* Pb3Zn2S4Se in R3m, rhombohedral: PBEsol conduction-band effective mass 0.23 m0
* La2Cl3Br3 in Pm, monoclinic, +3.6% shear, axes [010] and [001]: PBEsol (remark: doubtful) conduction-band effective mass 4.00 m0
* GaAl3N4 in Cc, monoclinic: r²SCAN (remark: doubtful) conduction-band effective mass 0.38 m0
* Sr2HfPbO6 in I4/m: LDA conduction-band effective mass 0.40 m0
* GeSiO4 in P63mc: LDA conduction-band effective mass 0.51 m0
* YTi2NbO8 in I-4, tetragonal: PBEsol (remark: doubtful) conduction-band effective mass 1.53 m0
* LaYGeI2, 2D sheet: PBEsol (remark: doubtful: the gap is so narrow that the bands may be inverted) conduction-band effective mass 0.19 m0
* Mg2Zn3O5 in R-3m, at 9 GPa: LDA conduction-band effective mass 0.30 m0
* Sc5BN6 in P3m1, trigonal: PBEsol conduction-band effective mass 0.41 m0
* AlB7N8 in Cm, monoclinic, at 2 GPa: LDA (remark: doubtful) conduction-band effective mass 0.99 m0
* K3TeF in Pm-3m, cubic, -1.2% (001) biaxial strain: PBE conduction-band effective mass 0.28 m0
* KLiNb2O6 in R3, rhombohedral: WC conduction-band effective mass 1.18 m0